compound & system & theory & remark & result \\
\hline
amorphous InGaZnO4 & Ga atom (bonded to 4 O at 1.83 to 1.89 Å), defect-free, quenched sample 6 & r2SCAN with semicore states & such values missed their lab check; a learned potential made the glass & ⁷¹Ga C_Q 17.4 MHz \\
amorphous In-Ga-Zn oxide (In:Ga:Zn = 1:3:2) & Ga atom (bonded to 5 O; to 4 O without the defect; 3.46 Å from the defect) at an O vacancy (charge +2; the missing O was bonded to 1 In and 2 Ga; nearest metals Ga at 2.2 Å, In at 2.6 Å, Ga at 3.0 Å, Zn at 3.4 Å and In at 3.5 Å) & LAK on r2SCAN geometries & such values missed their lab check; a learned potential made the glass; includes a lasting rearrangement of the glass & ⁷¹Ga C_Q 12.5 MHz \\
amorphous gallium zinc oxide with an atomic Ga:Zn ratio of 2:1 & Ga atom (bonded to 4 O at 1.80 to 1.90 Å), sample 2, generated by quenching, no defect introduced & HSE06 on r2SCAN geometries & such values missed their lab check; a learned potential made the glass & ⁷¹Ga C_Q -16.6 MHz \\
Ga2O3 (amorphous) & Ga atom (bonded to 5 O at 1.90 to 2.01 Å), sample 3, generated by quenching, no defect introduced & LAK on r2SCAN geometries & such values missed their lab check; a learned potential made the glass; the sign means little, as η is near 1 & ⁷¹Ga C_Q -15.7 MHz \\
amorphous In-Ga oxide (In:Ga = 1:2) & Ga atom (bonded to 4 O; 2.77 Å from the defect) at interstitial H (charge -1; as H on metal; nearest metals Ga at 1.5 Å, Ga at 2.1 Å, In at 2.8 Å, Ga at 2.8 Å and In at 2.9 Å) & LAK on r2SCAN geometries & such values missed their lab check; a learned potential made the glass; usually not the lowest form at this charge & ⁷¹Ga C_Q -20.7 MHz \\
amorphous oxide with a metal composition of In:Ga:Zn = 3:1:2 & Ga atom (bonded to 4 O at 1.83 to 1.89 Å) (the lower in coupling of 2 such), sample 5, generated by quenching, no defect introduced & HSE06 on r2SCAN geometries & such values missed their lab check; a learned potential made the glass & ⁷¹Ga C_Q 15.8 MHz \\
amorphous indium gallium oxide with an atomic In:Ga ratio of 1:5 & Ga atom (with a share of the trapped electrons; neighbours O at 1.84, 1.89 and 2.03 Å; nearest metal Ga at 2.57 Å; 1.54 Å from the defect) at an O vacancy (charge 0; the missing O was bonded to 3 Ga; nearest metals Ga at 1.4 Å, Ga at 1.5 Å, Ga at 2.3 Å, Ga at 2.7 Å and Ga at 3.4 Å) & HSE06 on r2SCAN geometries & such values missed their lab check; a learned potential made the glass; includes a lasting rearrangement of the glass & ⁷¹Ga C_Q -27.8 MHz; η (EFG) 0.86 \\
amorphous gallium zinc oxide with an atomic Ga:Zn ratio of 1:5 & Ga atom (bonded to 4 O; 3.47 Å from the defect) at interstitial H (charge -1; as H on metal; nearest metals Zn at 1.6 Å, Zn at 1.7 Å, Zn at 3.2 Å, Zn at 3.2 Å and Zn at 3.2 Å) & HSE06 on r2SCAN geometries & such values missed their lab check; a learned potential made the glass; usually not the lowest form at this charge & ⁷¹Ga C_Q 27.5 MHz \\